First-principles data

Crystal; System; Theory; Remark; Result
amorphous In-Ga oxide (In:Ga = 3:1); "In atom (bonded to 5 O; 3.64 Å from the defect) at an O vacancy holding one H (charge -1; as H on metal; the missing O was bonded to 3 In and 1 Ga; nearest metals In at 2.1 Å, Ga at 2.2 Å, In at 2.5 Å, In at 2.7 Å and In at 3.7 Å)"; LAK on r²SCAN geometries; "such values missed their lab check, which had only other elements; a learned potential made the glass; it may ionize in a larger cell; metals trap two of the electrons, and in HSE06 such forms are almost never as stable as charge +1"; ¹¹⁵In C_Q 262 MHz
a-InZnO (In:Zn = 1:2); "In atom (bonded to 5 O; 2.93 Å from the defect) at interstitial H (charge +1; as a hydroxyl; nearest metals Zn at 2.3 Å, In at 2.6 Å, In at 2.8 Å, In at 2.9 Å and Zn at 3.2 Å)"; LAK on r²SCAN geometries; "such values missed their lab check, which had only other elements; a learned potential made the glass"; ¹¹⁵In C_Q -81 MHz
amorphous mixed oxide of indium, gallium and zinc in the atomic proportions 1:2:1; "In atom (neighbours O at 2.13, 2.14, 2.17, 2.22 and 2.24 Å; nearest metal Zn at 3.18 Å; 2.02 Å from the defect) at an O vacancy (charge +2; the missing O was bonded to 2 In and 1 Ga; nearest metals Ga at 2.0 Å, In at 2.0 Å, In at 2.9 Å, In at 3.4 Å and Ga at 3.5 Å)"; LAK on r²SCAN geometries; "such values missed their lab check, which had only other elements; a learned potential made the glass; includes a lasting rearrangement of the glass"; "¹¹⁵In C_Q -154 MHz; EFG tensor asymmetry 0.71"
amorphous mixed oxide of indium, gallium and zinc in the atomic proportions 2:1:2; "In atom (bonded to 5 O; 3.13 Å from the defect) at interstitial H (charge -1; as a hydroxyl; nearest metals Zn at 2.3 Å, Ga at 2.5 Å, Ga at 2.5 Å, Zn at 2.6 Å and Zn at 2.8 Å)"; HSE06 on r²SCAN geometries; "such values missed their lab check, which had only other elements; a learned potential made the glass; metals trap two of the electrons, and in HSE06 such forms are almost never as stable as charge +1"; ¹¹⁵In C_Q 215 MHz
amorphous In-Ga-Zn oxide (In:Ga:Zn = 2:2:1); In atom (bonded to 6 O at 2.10 to 2.25 Å), defect-free, quenched sample 8; HSE06 on r²SCAN geometries; "such values missed their lab check, which had only other elements; a learned potential made the glass"; ¹¹⁵In C_Q 133 MHz
amorphous In-Ga-Zn oxide (In:Ga:Zn = 4:1:1); "In atom (bonded to 5 O; to 6 O without the defect; 2.31 Å from the defect) at an O vacancy (charge 0; the missing O was bonded to 3 In and 1 Zn; nearest metals Zn at 1.9 Å, In at 2.0 Å, In at 2.1 Å, In at 2.3 Å and In at 3.7 Å)"; r²SCAN; "such values missed their lab check, which had only other elements; a learned potential made the glass; it may ionize in a larger cell"; "¹¹⁵In C_Q -188 MHz; EFG tensor asymmetry 0.85"
amorphous mixed oxide of indium, gallium and zinc in the atomic proportions 5:1:6; In atom (bonded to 5 O at 2.08 to 2.22 Å), quenched, defect-free, sample ID 1; LAK on r²SCAN geometries; "such values missed their lab check, which had only other elements; a learned potential made the glass"; ¹¹⁵In C_Q 202 MHz
InGaZnO4 in the amorphous phase; "In atom (bonded to 6 O; 3.83 Å from the defect) at an O vacancy holding one H (charge +1; as H on metal; the missing O was bonded to 1 In, 1 Ga and 2 Zn; nearest metals Ga at 2.0 Å, Zn at 2.2 Å, Zn at 2.4 Å, In at 3.0 Å and Ga at 3.1 Å)"; LAK on r²SCAN geometries; "such values missed their lab check, which had only other elements; a learned potential made the glass"; ¹¹⁵In C_Q 160 MHz
amorphous mixed oxide of indium, gallium and zinc in the atomic proportions 5:1:3; "In atom (bonded to 5 O; 2.89 Å from the defect) at interstitial H (charge +1; as a hydroxyl; nearest metals Zn at 2.3 Å, In at 2.6 Å, In at 2.7 Å, In at 2.8 Å and In at 2.9 Å)"; r²SCAN; "such values missed their lab check, which had only other elements; a learned potential made the glass"; "¹¹⁵In C_Q -191 MHz; EFG tensor asymmetry 0.84"
amorphous mixed oxide of indium, gallium and zinc in the atomic proportions 4:2:3; In atom (bonded to 6 O at 2.16 to 2.25 Å), quenched, defect-free, sample ID 6; r²SCAN with semicore states; "such values missed their lab check, which had only other elements; a learned potential made the glass"; ¹¹⁵In C_Q -165 MHz
amorphous In-Ga-Zn oxide (In:Ga:Zn = 3:1:1); "In atom (bonded to 6 O; 3.62 Å from the defect) at an O vacancy holding one H (charge -1; as H on metal; the missing O was bonded to 3 In and 1 Ga; nearest metals Ga at 1.4 Å, In at 2.0 Å, In at 2.5 Å, In at 3.6 Å and Ga at 3.9 Å)"; r²SCAN; "such values missed their lab check, which had only other elements; a learned potential made the glass; metals trap two of the electrons, and in HSE06 such forms are almost never as stable as charge +1"; "¹¹⁵In C_Q -111 MHz; EFG tensor asymmetry 0.14"
a-InZnO (In:Zn = 5:1); "In atom (bonded to 5 O; to 6 O without the defect; 2.83 Å from the defect) at an O vacancy (charge 0; the missing O was bonded to 4 In; nearest metals In at 1.8 Å, In at 2.0 Å, In at 2.8 Å, In at 2.8 Å and In at 3.7 Å)"; r²SCAN; "such values missed their lab check, which had only other elements; a learned potential made the glass; the structure isn't a minimum in HSE06; it may ionize in a larger cell; includes a lasting rearrangement of the glass"; "¹¹⁵In C_Q 394 MHz; EFG tensor asymmetry 0.86"